Within r2SCAN, Ba2Ga4SnGe3 (space group P-4m2) is found to have a nearest neighbours (Ga–Ge) of 2.58 Å, a nearest neighbours (Ga–Sn) of 2.76 Å and a nearest neighbours (Ba–Ga) of 3.46 Å.
KGa2Cl7 (space group Pna2_1, orthorhombic) was studied in r2SCAN+rVV10, where its nearest neighbours (Ga–Cl) equals 2.15 Å and its nearest neighbours (K–Cl) equals 3.17 Å.